{"compound": "Mo₃VN₄", "space_group": "P3̄m1, #164", "method": "HSE12s", "density of states within about 0.2 eV of the Fermi level [states/eV per atom]": 0.295}
{"compound": "NbFr₂SeCl₅", "space_group": "I4mm, #107", "system": "+3% strain along [001], no Poisson relaxation", "method": "r2SCAN meta-GGA", "lowest optical phonon at the zone centre (negative if imaginary) [cm⁻¹]": 32.16, "mean electronic relative permittivity": 3.124, "long-wavelength refractive index (mean over directions)": 1.768, "birefringence (extraordinary less ordinary index)": 0.083}
{"compound": "zincblende BeS", "space_group": "F4̄3m, #216", "method": "PET-OMat-S (machine-learned potential)", "remark": "without LO-TO splitting", "highest zone-center phonon frequency [cm-1]": 557}
{"compound": "Heusler NbCo2Al", "space_group": "Fm-3m", "system": "+3% shear strain between [001] and [110]", "method": "PBEsol+DMFT", "largest lasting moment of a d shell in the paramagnet [μB]": 0.559, "largest instantaneous moment of a d shell [μB]": 1.709, "mass enhancement of the quasiparticles": 2.031}